Computed values

compound, symmetry, theory, K0 [GPa]
SnNi6GeSe8, "Imm2, #44", PET-OMat-S (machine-learned potential), 68
NiPdV2, "Cmmm, #65", MACE-MPA-0 (machine-learned potential), 190
ordered Ta0.5Nb0.5Au2, "Cmmm, #65", PBEsol, 213
AlGa3P2Sb2, "P3m1, #156", PET-OMAD-S (machine-learned potential), 60